DFT results

* 4H-SiC(0001), with one H on each top Si atom, after adsorbing 4.1 HF per nm², removal of one surface atom as SiHF2(g), 0.98 nm² cell: r²SCAN+rVV10 (remark: not checked against measurements; a rebuilt layer, which a real surface needn't reach; an upper bound; on the hexagonally stacked one of this polytype's two terraces) removal energy (at the easiest site found, with any ligands taken from the surface) 4.08 eV
* initially bare ZrN(100), after adsorbing 14.3 Cl per nm², removal of one surface atom as ZrCl3(g), 0.84 nm² cell: RPBE//r²SCAN+rVV10 (remark: not checked against measurements; a rebuilt layer, which a real surface needn't reach; an upper bound; its electronic state is in doubt; the slab may be too thin; this coverage is unstable against its neighbours, or a lower structure was missed) removal energy (at the easiest site found, with any ligands taken from the surface) 0.99 eV
* HF-covered tetragonal SrTiO3(001), SrO-terminated, at 2.5 HF per nm², starting from the bare surface, removal of one surface atom as SrF2(g), surface unit cell of 1.21 nm²: r²SCAN+rVV10 (remark: not checked against measurements; an upper bound) removal energy (at the easiest site found, with any ligands taken from the surface) 4.78 eV
* HCl-adsorbed a-InGaZnO4 (6.0 HCl/nm², initially bare surface), removal of one surface atom as ZnCl2(g), surface unit cell of 1.16 nm²: HSE06//r²SCAN+rVV10 (remark: not checked against measurements; a rebuilt layer, which a real surface needn't reach; an upper bound; one patch of a glass that a learned potential made) removal energy (at the easiest site found, with any ligands taken from the surface) 1.58 eV